## AgCuGa2Se4 (I-4)
SevenNet-l3i5 (machine-learned potential) results
atomic volume: 24.2 Å^3/atom

## HfCoNiSi2 (#119), +1.5% axial strain in the [001] direction
MACE-MPA-0 (machine-learned potential) results
atomic volume: 13.6 Å^3/atom

## Ta2Nb2TiC5 (#8), -2.4% equibiaxial strain in (010)
PET-OMAD-S (machine-learned potential) results
atomic volume: 10.5 Å^3/atom

## NaLaAl2As2 (#6)
PBE results
atomic volume: 24.8 Å^3/atom